compound & symmetry & case & experimental value & theory & remark & result \\
\hline
TlPb₂NpCl₈ & P2/m & - & - & r²SCAN+U & - & E_form -1.7 eV per atom \\
BaAgGa₂Si & Imm2 & - & - & r2SCAN & - & interband ε2 at 0.5 eV 49; interband ε2 at 0.75 eV 34; interband ε2 at 1 eV 18; interband ε2 at 1.25 eV 19; interband ε2 at 1.5 eV 19; interband ε2 at 2 eV 19 \\
Nb₆RuPt & Pm3̄ & - & - & r2SCAN & - & D(EF) with spin-orbit interaction 0.58 per eV per atom; atomisation energy per atom including spin-orbit effects 6.54 eV per atom \\
Na₂MgUTe₄ & P2/m & - & - & HSE06 & - & theoretical direct band gap 1.76 eV \\
MnCu₂Zn & Pmn2₁ & - & - & r2SCAN & - & theoretical band gap Eg 0.0 eV \\
Ni9InSb2 & P4/mmm & - & - & r2SCAN & - & volume per atom 13 Å³/atom \\
Ag₂PdCr₂S₆ & C2/m & - & - & r²SCAN shifted to the HSE06 gap & - & n∞ 3.08; high-frequency dielectric constant 9.46; real refractive index (589 nm) 3.71; Δn(λ → ∞) 0.265; double refraction for 589 nm light 0.542; photon energy at which the direct absorption coefficient reaches 1 μm⁻¹ 1.73 eV \\
Sc3SnC & Pm-3m & - & - & r2SCAN & - & B0 108 GPa \\
La₄SnPS₂ & P2/m & 119Sn nuclear gamma resonance (NGR) spectrum & - & r²SCAN+rVV10 & - & Sn isomer shift relative to CaSnO₃ or SnO₂ 2.05 mm/s; ΔEQ(Sn) -0.13 mm/s; EFG Vzz (Sn) 1.48 ×10²¹ V/m²; (Vxx − Vyy)/Vzz at the Sn site 0.76 \\
Rb₂Tl₃Br₅ & C2/m & - & - & r²SCAN+rVV10 & - & electron effective mass along b 0.58 mₑ; me* at 2° from c 1.0 mₑ; effective mass of electrons at an angle of 2° to the normal of the (100) plane 7.5 mₑ \\
ScMgCo & Cmcm & - & - & r2SCAN & metallic, and in good metals electrons carry most of the heat & B/G 1.69; longitudinal speed of sound 5.37 km/s; shear sound velocity 3.09 km/s; Debye sound velocity vD 3.43 km/s; characteristic Debye temperature Θ 384 K; amorphous limit of the lattice thermal conductivity 0.91 W/m-K \\
Pu(BF₄)₃ & P6₃/m & - & - & r²SCAN+U & - & magnitude of the Pu spin magnetic moment with spin-orbit coupling 4.37 Bohr magnetons; total spin moment (SOC included) 4.85 μB per formula unit \\
VO2 & P21/c & - & VO2 (phase not stated): band gap 0.6 eV (approximate value) & r²SCAN+U & - & theoretical band gap Eg 0.3 eV \\
C₈H₁₈N₂S & P1̄ & - & - & r²SCAN+rVV10 & - & per-atom electron population of the occupied S(3p) states 2.8; centre of gravity of the occupied S 3p states with respect to the top of the valence band -4.30 eV \\
Sr₃Sn₂VO₉ & C2/m & - & - & r²SCAN+U & - & me* along a 2.3 mₑ; electron effective mass along b 6.7 mₑ; electron m* (∥ c) 31 mₑ \\
Cs₂KAmBr₆ & Fm3̄m & - & - & r²SCAN+rVV10 & - & electron DOS effective mass 3.3 mₑ; conduction-band effective DOS at room temperature 1.5e+20 cm⁻³; splitting between the lowest CB and the next like-spin CB 3.34 eV; exchange splitting between the conduction band minima of the two spin channels 2.63 eV; hole mass 11 mₑ; valence-band density-of-states effective mass 6.3 mₑ \\